compound, system, functional, remark, overall ΔE per removed atom [eV]
HfF₄(1̄11) surface, "reaction Hf* + 4 F* + 2 Hhfac(g) → Hf vacancy + HfF2(hfac)2(g) + 2 HF(g) at a top Hf atom (originally bonded to 6 F), 1.78 nm² slab cell", ωB97M-V//r2SCAN+rVV10, r2SCAN+rVV10 missed its lab check on which materials etch, 2.32